Calculated properties

Crystal; Symmetry; System; Method; Remark; Result
Na2PtTe2; Immm; -; HSE06+D3; -; calculated band gap 1.4 eV
Pd2TiO6; P42/mnm; -; r2SCAN; -; energy of formation -1.4 eV/atom
Ba11SnSiAs8; Iba2; temperature: 300; Boltzmann equation in PET-MAD, on a structure that the potential relaxed and DFT didn't; -; "mean lattice thermal conductivity at 300 K by the Boltzmann equation in a learned potential 0.33 W/(m K); lattice thermal conductivity in its best direction at 300 K by the Boltzmann equation in a learned potential 0.35 W/(m K); lattice thermal conductivity in its worst direction at 300 K by the Boltzmann equation in a learned potential 0.31 W/(m K); ratio of the best direction's lattice thermal conductivity to the worst's at 300 K by the Boltzmann equation in a learned potential 1.13; mean lattice thermal conductivity with one isotope of each element at 300 K by the Boltzmann equation in a learned potential 0.33 W/(m K); mean width of the phonons, as a share of their frequency, at 300 K by the Boltzmann equation in a learned potential 5.01 %"
PrCu2Al3; P6/mmm, No. 191; -; phonons alone in r²SCAN, at 300 K; -; mean free path of electrons at 300 K in r2SCAN 12.0 nm
WMoS8; P1, No. 1; -; vdW-DF-cx; -; energy of formation -0.5 eV/atom
HfPo; P4/nmm, No. 129; -; r²SCAN+D4; -; energy of formation -0.5 eV/atom
Sb4O4BrF3; P-1; -; r²SCAN+rVV10; -; "density 5.33 g/cm³; energy above competing phases 20 meV/atom; cohesive energy 3.95 eV/atom"
CuHg2CdGaTe5; C2221; -; HSE06; -; calculated least direct gap 0.76 eV
LaMg2Bi2; P-3m1, No. 164; (0001) surface plane; r²SCAN+rVV10; -; work function 3.0 eV
Tl2Nb2O7; Ima2, No. 46; -; SCAN; -; calculated band gap 0.6 eV
ZnGeS2; P3m1, No. 156; -; r2SCAN; -; volume 21 Å³/atom
Na2SnGeBr6; R3, No. 146; -; DD-r²SCANH with spin-orbit coupling; -; excess of the least direct gap over the band gap by DD-r2SCANH 0.00 eV
Ba3ScSbTeS3; P-3, No. 147; -; HSE06; -; calculated band gap 1.1 eV
Lu2PdSi3; P6_3/mmc, No. 194; -; r²SCAN, with a core hole; -; "mean Pd 3d5/2 binding energy with a core hole 337.56 eV; range of the Pd 3d5/2 binding energies over the sites 0.00 eV"
InSb3Te6; P21/m; -; r²SCAN+rVV10; -; "shear modulus 8 GPa; Young's modulus 21 GPa"
TaNbV3Ge; P6_3mc, No. 186; -; r2SCAN; -; volume 15 Å³/atom
Ra2ZrTiO6; Fm-3m, No. 225; (100) surface plane; r2SCAN; -; surface energy 1.1 J/m2
CrSiS3; R-3; temperature: 300; r²SCAN+rVV10; without scattering by spins; "lattice thermal conductivity in its best direction at 300 K by the Boltzmann equation in r2SCAN 47.23 W/(m K); mean lattice thermal conductivity with one isotope of each element at 300 K by the Boltzmann equation in r2SCAN 33.12 W/(m K); lattice thermal conductivity along a at 300 K by the Boltzmann equation in r2SCAN 47.23 W/(m K); lattice thermal conductivity along b at 300 K by the Boltzmann equation in r2SCAN 47.23 W/(m K); lattice thermal conductivity along c at 300 K by the Boltzmann equation in r2SCAN 2.96 W/(m K)"
LiCaSb; Pnma, No. 62; (100) surface plane; r2SCAN; -; surface energy 0.8 J/m2
HfWC2; P6_3/mmc, No. 194; -; the RPA on the rivals' mixture (on r²SCAN's orbitals); -; energy above the rivals' mixture by the RPA -8 meV per atom
Ti4VC5; I4/m, No. 87; -; r2SCAN; -; "phonon-limited resistivity at 300 K along the best direction in r2SCAN 24.53 μΩ cm; ratio of the highest to the lowest resistivity by direction in r2SCAN 1.18; phonon-limited resistivity at 77 K by Ziman's formula in r2SCAN 1.68 μΩ cm; rise of the phonon-limited resistivity with temperature at 300 K 0.481 % per K; Drude lifetime of the electrons at 300 K in r2SCAN 10.5 fs; plasma energy in r2SCAN 4.25 eV"
TlPbMn2SeBr5; Amm2; wavelength: 193; HSE06 with independent particles; -; "absorption coefficient at 193 nm on HSE06's bands 110.89 per μm; electronic permittivity by independent particles on HSE06's bands 5.04; Abbe number on HSE06's bands 15.8"
Ca2Rh3In; R-3m, No. 166; -; r2SCAN; -; bulk modulus 111 GPa
LaY3Rh3PtSbTe3; Amm2, No. 38; temperature: 300; Boltzmann equation in r²SCAN; -; "mean lattice thermal conductivity at 300 K by the Boltzmann equation in r2SCAN 1.71 W/(m K); lattice thermal conductivity in its worst direction at 300 K by the Boltzmann equation in r2SCAN 1.49 W/(m K); ratio of the best direction's lattice thermal conductivity to the worst's at 300 K by the Boltzmann equation in r2SCAN 1.35; mean width of the phonons, as a share of their frequency, at 300 K by the Boltzmann equation in r2SCAN 1.40 %; share of the lattice thermal conductivity that is tunnelling between modes at 300 K by the Boltzmann equation in r2SCAN 8.30 %"